Computed values

r2SCAN+rVV10 gives a t-Hf0.5Zr0.5O2 (110) slab in vacuum (P42/nmc, 4 cation layers) (indexed on a 3.6 × 3.6 × 5.2 Å cell, Hf and Zr in alternate planes, with 2 × (O replaced by 2 F) on each face per 26 Å² cell) (remark: not checked against measurements; the film left that phase as it relaxed, and what it became depends on the search) an effective co-ordination number of cation layer 1, counting inwards from each face and averaging the two of 6.9 and an effective co-ordination number of cation layer 2, counting inwards from each face and averaging the two of 6.8.